DFT results

DFT (r2SCAN) predicts that Y3ZnSi2 (space group Pnma) has a shear modulus G of 53 GPa and a Young's modulus of 129 GPa.
DFT (r2SCAN) gives Ti3Zn3C (space group Fd-3m) a shear modulus G of 99 GPa and a Young's modulus of 240 GPa.
DFT (r2SCAN) predicts that TaBe3 (space group R-3m) has a shear modulus G of 152 GPa and a Young's modulus of 351 GPa.
DFT (r2SCAN) predicts that La2Al2Sn (space group P4/mbm) has a shear modulus G of 35 GPa and a Young's modulus of 87 GPa.